First-principles data

Compound	System	Method	Remark	⁷¹Ga quadrupole coupling C_Q (eQV_zz/h) [MHz]
low-density amorphous structure of InGaZnO4 at 4.75 grams per cubic centimetre	Ga atom (bonded to 4 O; 2.94 Å from the defect) at interstitial H (charge -1; as a hydroxyl; nearest metals Zn at 2.5 Å, In at 2.8 Å, Ga at 2.9 Å, In at 2.9 Å and Ga at 3.5 Å)	HSE06 on r2SCAN geometries	such values missed their lab check; a learned potential made the glass; it may ionize in a larger cell; metals trap two of the electrons, and in HSE06 such forms are almost never as stable as charge +1; includes a lasting rearrangement of the glass	-8.3